Within PBEsol on HSE06 geometries, a pair made of phosphorus substituting for silicon and a carbon vacancy defect in 3C-silicon carbide in No. 216 (3C polytype, charge 0, spin 1/2, about Cs symmetry, nucleus: C with 4 Si at 1.88 to 1.89 Å, 1.89 Å from the atom with the most spin, mean of 2 alike) (remark: another electronic state than HSE06's) is found to have an isotropic ¹³C hyperfine coupling a of -0.41 MHz, an axial ¹³C hyperfine coupling b (A∥ = a + 2b) of 0.85 MHz and a net spin on the atom (in its Voronoi cell) of 0.009 electrons.

Within PBEsol on HSE06 geometries, a pair made of an aluminum substitutional and an oxygen substitutional in cubic diamond (carbon) (charge -2, spin 1/2, about C1 symmetry, nucleus: C with 1 O at 1.29 Å and 3 C at 1.50 to 1.53 Å, 3.0 Å from the atom with the most spin) is found to have an isotropic ¹³C hyperfine coupling a of 22.6 MHz, an axial ¹³C hyperfine coupling b (A∥ = a + 2b) of 3.73 MHz and a net spin on the atom (in its Voronoi cell) of 0.025 electrons.